First-principles data

Sr3Zn2Ga intermetallic (space group P4/mmm, no. 123) was studied in r²SCAN, where its reflectivity for light of wavelength 450 nm equals 63 %, its reflectivity for light of wavelength 550 nm equals 62 %, its reflectivity for light of wavelength 633 nm equals 63 % and its reflectivity for light of wavelength 650 nm equals 63 %.

Within r²SCAN, LaNiIn3 intermetallic (space group I4mm, no. 107) is found to have a zz component of the La electric-field-gradient tensor in its principal axis system of 5.94 ×10²¹ V/m², a lanthanum electric field gradient (EFG) asymmetry parameter of 0.00, a La quadrupolar coupling constant C_Q (absolute value) of 29.6 MHz, a max. NQR freq. (La) of 6.34 MHz, a zz component of the Ni electric-field-gradient tensor in its principal axis system of 0.36 ×10²¹ V/m² and a nickel electric field gradient (EFG) asymmetry parameter of 0.00.

PdAg6Au5 intermetallic (space group Immm, no. 71) was studied in r²SCAN, where its reflectivity for light of wavelength 450 nm equals 48 %, its reflectivity for light of wavelength 550 nm equals 68 %, its reflectivity for light of wavelength 633 nm equals 78 % and its reflectivity for light of wavelength 650 nm equals 80 %.

Within HSE, C10H8N4O2 (space group P21/c) is found to have a computed direct gap E_g^dir of 2.32 eV and a computed energy gap including spin-orbit interaction of 2.29 eV.